Calculated properties

## Zn2AuAl (space group P4/mmm, no. 123), on the lattice of Ag2AuAl
DFT (PBEsol) results
mean nearest-neighbor separation: 2.809 angstrom
average distance from the Zn site to its 12 nearest neighbors: 2.849 angstrom

## Ge2STe (space group R3m, no. 160), +1.5% biaxial strain in the (0001) plane, other dimensions held
DFT (PBEsol) results
mean nearest-neighbor separation: 2.723 angstrom
minimum distance from Te to its nearest neighbors: 2.825 angstrom
longest Te bond length in the first coordination shell: 3.087 angstrom

## CrAu3 (space group P63/mmc, no. 194), spins up-down-up-down
DFT (PBEsol) results
mean nearest-neighbor separation: 2.819 angstrom

## Co2O (space group Pnnm, no. 58), on the lattice of Co2N
DFT (PBEsol) results
mean nearest-neighbor separation: 1.801 angstrom
average distance from the O site to its 6 nearest neighbors: 1.896 angstrom

## SrCaIrAuIn4 (space group P1, no. 1), +2% biaxial strain in the (001) plane, other dimensions held
r2SCAN meta-GGA results
mean nearest-neighbor separation: 2.866 angstrom
minimum distance from Sr to its nearest neighbors: 3.104 angstrom
longest Sr bond length in the first coordination shell: 3.710 angstrom

## In2Sb2B3N7 (space group Imm2, no. 44), on the lattice of In2Al2B3N7
r2SCAN meta-GGA results
mean nearest-neighbor separation: 1.793 angstrom
average distance from the Sb site to its 4 nearest neighbors: 2.095 angstrom

## Rb2NaZnF6 (space group I4/mmm), on the lattice of K2NaZnF6
DFT (PBEsol) results
mean nearest-neighbor separation: 2.160 angstrom
average distance from the Rb site to its 12 nearest neighbors: 2.935 angstrom

## WV3O8 (space group P2/m, no. 10), +2.4% shear strain between [010] and [001]
DFT (PBEsol) results
mean nearest-neighbor separation: 1.906 angstrom
minimum distance from W to its nearest neighbors: 1.915 angstrom
longest W bond length in the first coordination shell: 2.007 angstrom